Computed values

| Crystal | Symmetry | Case | Functional | Result |
|---|---|---|---|---|
| ZnGeP2 | R3m | - | DFT-HSE06 | density of states within about 0.2 eV of the Fermi energy 0.019 states/eV per atom |
| Ti₂ReS₃Se₃ | Cm, no. 8 | - | HSEsol | density of states within about 0.2 eV of the Fermi energy 0.108 states/eV per atom |
| NbAu₅ | Cmmm, no. 65 | -1% biaxial strain parallel to (001) | DFT-r2SCAN | density of states within about 0.2 eV of the Fermi energy 0.833 states/eV per atom; elastic strain energy 0.935 meV atom⁻¹; average in-plane stress (tensile positive) -0.848 GPa |
| VSi₄ | Im3̄m, no. 229 | - | DFT-r2SCAN | density of states within about 0.2 eV of the Fermi energy 0.478 states/eV per atom; Hill shear modulus 80.70 GPa; Young's modulus E in the Hill approximation 200.9 GPa; stiffness matrix element C11 181.1 GPa; stiffness matrix element C12 106.1 GPa; stiffness matrix element C44 133.9 GPa |